First-principles data

We ran GGA-PBEsol on C16 Zr2Ni in I4/mcm (r2SCAN structure) and found that its ballistic conductance per unit area across the (001) plane is 0.506 ×10¹⁵ S/m², its ballistic conductance per unit area across the (100) plane is 0.571 ×10¹⁵ S/m², its ballistic conductance per unit area across the (110) plane is 0.559 ×10¹⁵ S/m², its ballistic conductance per unit area across the (101) plane is 0.539 ×10¹⁵ S/m² and its ballistic conductance per unit area across the (111) plane is 0.553 ×10¹⁵ S/m².
When [Hf(OH)6]²⁻(aq) + H4SiO4(aq) ⇌ [Hf(H3SiO4)(OH)5]²⁻(aq) + H2O (ligand, in any protonation state: silicate) is calculated with LC-ωPBE-D3(BJ)/SMD//B3LYP-D4 with no outer waters (remark: not checked against measurements, and ωB97M-V/SMD's mean absolute error on binding constants is 8.1 log units), the log10(Keq) at T = 25 °C is 8.7.
We ran rev-vdW-DF2 on SiBr2Cl2 adsorbed on C49 TiSi2(021) with Si termination (a < c < b setting) (remark: this method missed its lab check) and found that its chemisorption or physisorption energy (negative if bound) is -0.41 eV and its E_form using HCl, SiH4, HBr and H2 gases as references is -3.47 eV.
When Li on Ga's site next to O on N's site in wurtzite GaN in P63mc (in its lowest form at each charge) is calculated with HSEsol (remark: not checked against measurements), the charge-state transition level (0/-) referenced to the VBM is 0.67 eV, the pressure coefficient of ε(0/-1) − EV is -8 meV/GPa and the pressure coefficient of EC − ε(0/-1) is 45 meV/GPa.
We ran GGA-PBEsol on monoclinic (P21/c) HfO2 with Sr on 3.12% of the cation sites and compensating vacancies on 1.56% of the O sites (clamped to the polar phase's (111) plane at +3% biaxial strain, in its own lowest orientation, one quasi-random Hf31SrO63 cell) (remark: not checked against measurements) and found that its total energy difference with respect to the Pca2_1 ferroelectric film is -49.9 meV per formula unit.
When a perfect crystal of fcc Cu (pulled normal to (210) at 0 K with the lateral lattice held and no shear, in its smallest cell, which allows no slip, tension positive) is calculated with RPBE, the normal traction at 32.25% strain is 17.2 GPa, the normal traction at 33% strain is 17.2 GPa, the normal traction at 36% strain is 17.1 GPa and the normal traction at 39% strain is 17.0 GPa.
We ran optB86b-vdW on a 4-layer stack of InSe in AbbA BccB CaaC BccB stacking (sites lettered from the bottom, anions in capitals) (remark: not checked against measurements) and found that its interlayer gap d between layers 1 and 2 from the bottom, measured between facing atomic planes is 3.012 Å, its interlayer gap d between layers 2 and 3 from the bottom, measured between facing atomic planes is 3.009 Å and its interlayer gap d between layers 3 and 4 from the bottom, measured between facing atomic planes is 3.012 Å.
We ran r2SCAN on r2SCAN+rVV10 geometries on a W atom (in F5W; bonded to 5 F, and to Si of the surface) of reacted WF6 (split into F5W (on Si) and F (on Si)) on clean NiSi(010) slab (Miller indices referred to the Pnma cell with b shortest) (coverage 0.89 per nm²) (remark: the thin slab distorts; the surface is metastable, as it has a lower form; other products may be lower) and found that its atoms-in-molecules (AIM) charge on W in the ground state is 2.32 e, its final-state partial charge on W from Bader analysis, including the charge of the core hole is 1.92 e and its Bader electrons gained by the adsorbate upon core-hole creation (overestimates the charge transfer) is 1.26.
We ran HSE06 (relaxed in HSE06) on N on O's site in amorphous In-Ga oxide (In:Ga = 2:1) (at an O site originally bonded to Ga at 1.92 Å, Ga at 1.94 Å, In at 2.06 Å, Fermi level at the conduction band minimum, against ½N2 and ½O2) (remark: a learned potential made the glass; not checked against measurements, and a related check on crystals missed; one site in one model; the glass itself moved as HSE06 relaxed it) and found that its ΔEf (charge +1) is 4.17 eV and its ΔEf (charge -1) is 4.07 eV.
We ran r2SCAN+rVV10 on the reaction [C2H3O2]* + MoCl5 → Cl* + [C2H3O2]MoCl4* at a full inhibitor layer of acetic acid (bound by AcOH + OH* → C2H3O2* + H2O; 4.1 per nm²), less one molecule per cell, on amorphous TiO2 surface bearing 4.1 OH groups per nm² (1.46 nm² cell) (remark: an unconfirmed saddle; one patch of a glass that a learned potential made; other bonds change too) and found that its Bader charge of the reacting Ti atom at the transition state is 2.28 e, its Bader charge of the reacting O atom at the transition state is -1.28 e, its Bader charge of the reacting Mo atom at the transition state is 2.23 e and its Bader charge of the reacting Cl atom at the transition state is -0.56 e.
When the chromium–lutetium neutral-atom pair in isolation (lowest electronic state found, head-on collision, by centre-of-mass energy) is calculated with scalar-relativistic PBE0 (remark: not checked against measurements), the r_min(E = 1 eV) is 2.001 Å, the r_min(E = 3 eV) is 1.752 Å, the r_min(E = 10 eV) is 1.512 Å, the r_min(E = 30 eV) is 1.287 Å, the r_min(E = 100 eV) is 1.039 Å and the r_min(E = 300 eV) is 0.830 Å.
When polar orthorhombic (Pca21) HfO2 with Ca on 3.12% of the cation sites and compensating vacancies on 1.56% of the O sites ((111) film at -2% biaxial strain, one quasi-random Hf31CaO63 cell, uniform polarization reversal through the tetragonal structure) is calculated with DFT-LDA (remark: the same calculation in r2SCAN+rVV10 missed its lab check; the tetragonal structure is no minimum here, so the path may pass by others; real films switch at far lower fields), the intrinsic coercive field from the maximum slope of the switching path, forward is 13.2 MV/cm and the Ec (intrinsic, max. path slope, backward) is 10.3 MV/cm.
We ran r2SCAN+rVV10 on a C atom (bonded to O and 2 C, and to Mo of the surface) of intact adsorbed acetylacetone (enol) on clean Mo(110) (coverage 0.89 per nm²) and found that its bond distance R(C–O) is 1.37 Å, its min. C-C bond distance is 1.43 Å, its max. C-C bond distance is 1.50 Å, its length of the C-Mo bond to the substrate is 2.47 Å and its height above the topmost non-hydrogen atom of the adsorbate-free surface is 2.1 Å.
We ran r2SCAN meta-GGA on interstitial H in amorphous In-Ga-Zn oxide (In:Ga:Zn = 2:2:1) (168-atom sample no. 1, Fermi level at the conduction band minimum, against ½H2) (remark: a learned potential made the glass; not checked against measurements; the trap may ionise in a larger cell; includes a lasting rearrangement of the glass) and found that its formation energy of the charge -1 defect at its most stable site as an OH group with two electrons trapped alongside is 0.63 eV.
When the reactant complex of the gas-phase protolysis TiI4 + CH3CH(CH3)OH → Ti(CH3CH(CH3)O)I3 + HI (singlet) is calculated with r2SCAN-D4//ωB97X-D3(BJ) (remark: not checked against measurements), the H − H(separated reactants) at 298 K is -42.7 kJ mol⁻¹.
When an O atom (bonded to 4 In; 3.63 Å from the defect) at an O vacancy holding one H (charge -1; as H on metal; the missing O was bonded to 3 In and 1 Zn; nearest metals Zn at 1.8 Å, In at 1.8 Å, In at 2.2 Å, Zn at 2.9 Å and In at 3.2 Å) in amorphous In-Zn oxide (In:Zn = 2:1) is calculated with r2SCAN meta-GGA (remark: not checked against measurements; a learned potential made the glass; it may ionize in a larger cell; metals trap two of the electrons, and in HSE06 such forms are almost never as stable as charge +1; without the cell's charged background, about 0.2 eV higher per unit of positive charge; with the core hole its sign may differ), the initial-state O 1s core-level shift (CLS) from the mean O binding energy in the defect-free film is 0.12 eV and the change in the atom's initial-state O 1s binding energy on introducing the defect is -0.12 eV.
When oxygen vacancy (V_O) in amorphous indium gallium zinc oxide with In:Ga:Zn = 5:1:6 is calculated with DD-PBE0 (remark: a learned potential made the glass; may be too deep; leaves out levels buried in the valence band; some of its traps are shallow in r2SCAN, and may ionise in a larger cell), the std. dev. over sites of the occupied defect KS level, charge 0 is 0.42 eV.
When single Ir atom on freestanding pristine monolayer NbS2 in the 1H phase is calculated with r2SCAN+rVV10 on rev-vdW-DF2 geometries (remark: this method missed its lab check; noisy, as this method makes the sheet falsely magnetic), the −ΔE_ads at the most stable site, relative to the free atom is 6.32 eV and the ETS − E_free atom for penetration through the sheet is -3.07 eV.
When a Ga atom (bonded to 4 O; 3.55 Å from the defect) at an O vacancy (charge +2; the missing O was bonded to 2 In and 1 Zn; nearest metals Zn at 2.0 Å, In at 2.1 Å, In at 2.3 Å, Zn at 2.7 Å and Zn at 3.1 Å) in non-crystalline InGaZnO4 is calculated with r2SCAN meta-GGA (remark: such values missed their lab check; a learned potential made the glass), the C_Q(⁷¹Ga) is 10.1 MHz and the quadrupole asymmetry parameter η is 0.55.
When the gas-phase dissociation NiH(dmap)⁺ → Ni(dmap) + H⁺ (dmap: 1-dimethylamino-2-propoxo) is calculated with ωB97M-V//ωB97X-D3(BJ) (remark: not checked against measurements), the dissociation energy at 0 K is 8.27 eV.
We ran transition-state theory on HSE06-D3(BJ)//r2SCAN+rVV10 on MoCl5 adsorbed on a full inhibitor layer of ethanol (bound by EtOH + OH* → C2H5O* + H2O; 5.4 per nm²) on amorphous Al2O3 surface bearing 7.2 OH groups per nm² (1.11 nm² cell) (remark: not checked against measurements; one patch of a glass that a learned potential made; the slab has a lower form; with estimated vibrations) and found that its Arrhenius Ea for molecular desorption at 400 °C is 0.89 eV, its lg(k_des/s⁻¹), molecular desorption, T = 250 °C is 10.9 and its lg(k_des/s⁻¹), molecular desorption, T = 400 °C is 12.8.
When the magnesium–selenium neutral-atom pair in isolation (lowest electronic state found, relative to the separate atoms) is calculated with scalar-relativistic MP2 (remark: not checked against measurements), the interatomic potential energy U(r) at r = 0.5 Å is 831.1 eV, the interatomic potential energy U(r) at r = 0.6 Å is 485.5 eV, the interatomic potential energy U(r) at r = 0.7 Å is 282.3 eV, the interatomic potential energy U(r) at r = 0.8 Å is 167.9 eV, the interatomic potential energy U(r) at r = 0.9 Å is 104.2 eV and the interatomic potential energy U(r) at r = 1 Å is 67.53 eV.
When an O atom (bonded to 2 Ga and 1 Zn; 3.45 Å from the defect) at an O vacancy (charge 0; the missing O was bonded to 1 Ga and 2 Zn; nearest metals Ga at 1.4 Å, Zn at 1.6 Å, Zn at 2.2 Å, Ga at 3.1 Å and Ga at 3.5 Å) in amorphous ternary oxide containing gallium and zinc in a mole ratio of 1 to 1 is calculated with r2SCAN meta-GGA (remark: such values missed their lab check; a learned potential made the glass; the sign means little, as η is near 1), the nuclear quadrupole coupling constant C_Q of ¹⁷O is 4.94 MHz and the quadrupole asymmetry parameter η is 0.90.
We ran RPBE-D3//r2SCAN+rVV10 on SiH4 on hydroxylated wurtzite ZnO(0001) (5.6 bridging OH/nm²) (coverage 0.92 per nm², intact) (remark: not checked against measurements; the slab has an unscreened polarization field; at best metastable, as a reacted form is lower in r2SCAN+rVV10; a bond of the surface opens) and found that its E_slab+ads − E_slab − E_ads,free is -0.76 eV.